{"formula": "gaseous HfHF2", "case": "name: difluorohydridohafnium", "xc": "ωB97X-D3(BJ)", "Hf-H distance [Å]": 1.872, "Hf-F distance (center to ligand) [Å]": 1.909, "F-Hf-F angle [degrees]": 124, "F-Hf-H angle [degrees]": 118}
{"formula": "gaseous HfH3(SH)", "case": "name: trihydrido(sulfanyl)hafnium", "xc": "ωB97X-D3(BJ)", "Hf-H distance (center to ligand) [Å]": 1.849, "Hf-S distance [Å]": 2.404, "smallest H-Hf-H angle [degrees]": 109, "largest H-Hf-H angle [degrees]": 110, "smallest H-Hf-S angle [degrees]": 108, "largest H-Hf-S angle [degrees]": 110}